formula & symmetry & system & theory & remark & result \\
\hline
InAl$_{5}$P$_{6}$ & #21 & under biaxial strain of -0.75% in the (001) plane & r²SCAN & - & harmonic mean of the directional hole effective masses 0.379 mₑ; total energy per atom referenced to zero strain 1.042 meV per atom; average in-plane stress (tensile positive) -1.025 GPa \\
CaSiF6 & R-3 & - & sX-LDA & doubtful & harmonic mean of the directional hole effective masses 8.656 mₑ \\
Mg6GeO8 & Fm-3m & +1.6% biaxial strain in the (001) plane & GGA-PBEsol & doubtful & harmonic mean of the directional hole effective masses 1.194 mₑ \\
Cs$_{4}$BeAs$_{2}$ & #166 & - & mBEEF & - & harmonic mean of the directional hole effective masses 1.496 mₑ \\
CaInAlF$_{6}$ & #149 & - & GGA-PBEsol & - & harmonic mean of the directional hole effective masses 1.589 mₑ; Hill-averaged shear modulus G$_{H}$ 10.36 GPa; Young's modulus (Voigt–Reuss–Hill average) 28.23 GPa; elastic stiffness constant C$_{11}$ 74.07 GPa; elastic stiffness constant C$_{12}$ 53.30 GPa \\
C$_{9}$H$_{11}$ClN$_{2}$O & #2 & - & r²SCAN+D4 & doubtful & harmonic mean of the directional hole effective masses 1.950 mₑ \\
SrTaCl$_{7}$ & #11 & - & DFT-LDA & - & harmonic mean of the directional hole effective masses 1.823 mₑ \\
C$_{3}$H$_{12}$AlN & #160 & - & DFT-LDA & doubtful & harmonic mean of the directional hole effective masses 2.902 mₑ \\
SrNiBr$_{6}$ & #148 & - & GGA-PBEsol & doubtful & harmonic mean of the directional hole effective masses 1.834 mₑ \\
BaSr$_{2}$Ti$_{3}$O$_{9}$ & #164 & under biaxial strain of +2.4% in the (0001) plane & GGA-PBEsol & - & harmonic mean of the directional hole effective masses 1.202 mₑ; total energy per atom referenced to zero strain 15.23 meV per atom; average in-plane stress (tensile positive) 8.438 GPa \\
Fe$_{2}$As$_{2}$N$_{3}$Br$_{3}$ & #1 & keeping the Fe$_{2}$P$_{2}$N$_{3}$Br$_{3}$ lattice & rVV10 & doubtful & harmonic mean of the directional hole effective masses 1.313 mₑ \\
NaPbTiBiO$_{6}$ & #216 & - & GGA-PBEsol & doubtful & harmonic mean of the directional hole effective masses 1.612 mₑ \\
Ga$_{2}$SeS & #160 & under biaxial strain of +2% in the (0001) plane & rev-vdW-DF2 & - & harmonic mean of the directional hole effective masses 0.243 mₑ; total energy per atom referenced to zero strain 6.148 meV per atom; average in-plane stress (tensile positive) 2.141 GPa \\
Ca$_{2}$CN$_{2}$H$_{2}$ & #164 & keeping the Sr$_{2}$CN$_{2}$H$_{2}$ lattice & r²SCAN & - & harmonic mean of the directional hole effective masses 1.411 mₑ; Hill-averaged shear modulus G$_{H}$ 19.37 GPa; Young's modulus (Voigt–Reuss–Hill average) 45.60 GPa; elastic stiffness constant C$_{11}$ 47.22 GPa; elastic stiffness constant C$_{12}$ 8.29 GPa \\
AgZnGaS3 & Cm & -1% biaxial strain in the (001) plane & HLE17 & - & harmonic mean of the directional hole effective masses 1.280 mₑ \\
C$_{18}$H$_{8}$N$_{4}$O$_{2}$ & #12 & pressure: 4 GPa & HSE06+D3(BJ) & doubtful & harmonic mean of the directional hole effective masses 1.151 mₑ \\
Cd$_{5}$ZnS$_{3}$Te$_{3}$ & #8 & - & AM05+U & - & harmonic mean of the directional hole effective masses 0.225 mₑ \\
Ag$_{2}$HfCl$_{6}$ & #148 & - & DFT-LDA & doubtful & harmonic mean of the directional hole effective masses 1.829 mₑ \\
Cs$_{2}$RbKCd$_{4}$P$_{4}$ & #12 & +2% (010) biaxial strain, out-of-plane dimension fixed & r²SCAN & - & harmonic mean of the directional hole effective masses 0.119 mₑ; total energy per atom referenced to zero strain 4.837 meV per atom; average in-plane stress (tensile positive) 1.360 GPa \\
TiSHCl & #160 & +1.6% (0001) biaxial strain, out-of-plane dimension fixed & r²SCAN+D3(BJ) & - & harmonic mean of the directional hole effective masses 1.189 mₑ; total energy per atom referenced to zero strain 5.598 meV per atom; average in-plane stress (tensile positive) 3.718 GPa \\
Li3N & P6/mmm & +2.4% biaxial strain in the (0001) plane, other dimensions held & GGA-PBEsol & - & harmonic mean of the directional hole effective masses 1.350 mₑ; total energy per atom referenced to zero strain 4.820 meV per atom; average in-plane stress (tensile positive) 3.376 GPa \\
Tl$_{2}$PdF$_{3}$Br & #38 & shear strain of +2.25% between the [001] and [100] directions & HSE & doubtful & harmonic mean of the directional hole effective masses 1.349 mₑ \\
Zr$_{2}$SnS$_{6}$ & #164 & -3.6% (0001) biaxial strain, out-of-plane dimension fixed & r²SCAN+D3(BJ) & - & harmonic mean of the directional hole effective masses 0.392 mₑ; total energy per atom referenced to zero strain 34.95 meV per atom; average in-plane stress (tensile positive) -7.257 GPa \\
SrCa$_{2}$N$_{2}$ & #164 & - & LAK & - & harmonic mean of the directional hole effective masses 1.507 mₑ \\
Ga5Al2As4P3 & R3m & - & r²SCAN & - & harmonic mean of the directional hole effective masses 0.214 mₑ \\
CsRbSn$_{2}$O$_{3}$ & #166 & shear strain of +1.2% between the [1$\bar{1}$00] and [0001] directions & GGA-PBEsol & - & harmonic mean of the directional hole effective masses 0.206 mₑ; total energy per atom referenced to zero strain 0.147 meV per atom; shear component of the stress tensor 0.161 GPa \\
β-vanadia & #11 & - & vdW-DF-C09 & - & harmonic mean of the directional hole effective masses 2.374 mₑ \\
LiGaSe2 & I-42d & - & r²SCAN-L & - & harmonic mean of the directional hole effective masses 0.512 mₑ \\
C$_{6}$H$_{8}$As$_{2}$ & #14 & - & HLE17 & - & harmonic mean of the directional hole effective masses 0.516 mₑ \\
C$_{12}$H$_{28}$NiP$_{2}$Se$_{4}$ & #14 & pressure: 6 GPa & HSE & doubtful & harmonic mean of the directional hole effective masses 5.695 mₑ \\
Mg4Zn2Se5Te & P3m1 & - & r²SCAN & - & harmonic mean of the directional hole effective masses 0.514 mₑ \\
LiAgB2S4 & I-4 & - & GGA-PBEsol & - & harmonic mean of the directional hole effective masses 0.985 mₑ \\